gas-phase dissociative ionization e⁻ + RuCpH → RuH + Cp⁺ + 2 e⁻ | r²SCAN-D4//ωB97X-D3(BJ) (remark: not checked against measurements) | 0 K thermochemical threshold energy: 11.86 eV
O⁻ formation from gaseous FeOCl by electron-induced ion-pair dissociation, leaving FeCl⁺ | r²SCAN-D4//ωB97X-D3(BJ) (remark: not checked against measurements; a ground state's spin is unsure) | 0 K thermochemical threshold energy: 11.57 eV
O⁻ formation from gaseous HfO2 by electron-induced ion-pair dissociation, leaving HfO⁺ | CCSD(T)//ωB97X-D3(BJ) (remark: not checked against measurements) | 0 K thermochemical threshold energy: 11.78 eV
C2H3F⁺ formation from gas-phase CH3CHF (e⁻ + CH3CHF → C2H3F⁺ + H + 2e⁻), parent molecule: 1-fluoroethyl radical | r²SCAN-D4//ωB97X-D3(BJ) (remark: not checked against measurements) | 0 K thermochemical threshold energy: 11.72 eV
I⁻ formation from gaseous SnBr3I by electron-induced ion-pair dissociation, leaving SnBr3⁺ | ωB97M-V//ωB97X-D3(BJ) (remark: not checked against measurements) | 0 K thermochemical threshold energy: 7.60 eV
gas-phase ion-pair formation e⁻ + SiH3(vinyl) → SiH3⁻ + C2H3⁺ + e⁻ | ωB97M-V//ωB97X-D3(BJ) (remark: not checked against measurements) | 0 K thermochemical threshold energy: 11.14 eV
the gas-phase dissociative electron attachment e⁻ + SnH2 → SnH + H⁻ | PBE0-D3(BJ)//ωB97X-D3(BJ) (remark: not checked against measurements) | 0 K thermochemical threshold energy: 1.91 eV
RuOBr2⁺ formation from gas-phase RuOBr3 (e⁻ + RuOBr3 → RuOBr2⁺ + Br + 2e⁻) | PBE0-D3(BJ)//ωB97X-D3(BJ) (remark: not checked against measurements) | 0 K thermochemical threshold energy: 11.36 eV
fragmentation of a free MgO molecule into atomic magnesium and the O⁻ anion upon electron capture | CCSD(T)//ωB97X-D3(BJ) (remark: not checked against measurements) | 0 K thermochemical threshold energy: 0.81 eV
ScI(OH)⁺ formation from gas-phase ScI2(OH) (e⁻ + ScI2(OH) → ScI(OH)⁺ + I + 2e⁻) | B2GP-PLYP-D3(BJ)//ωB97X-D3(BJ) (remark: not checked against measurements) | 0 K thermochemical threshold energy: 10.36 eV
the gas-phase dissociative electron attachment e⁻ + MoF2(NH2) → MoF(NH2)⁻ + F | ωB97M-V//ωB97X-D3(BJ) (remark: not checked against measurements; a ground state's spin is unsure) | 0 K thermochemical threshold energy: 4.70 eV
gas-phase electron-impact dissociative ionization GeF3(OH) + e⁻ → F⁺ + GeF2(OH) + 2e⁻ | ωB97M-V//ωB97X-D3(BJ) (remark: not checked against measurements) | 0 K thermochemical threshold energy: 22.70 eV